LiSbTe2 (R-3m, #166)
functional: PBEsol, on the structure from r2SCAN+rVV10
electronic part of the relative permittivity from the PBEsol functional: 19.77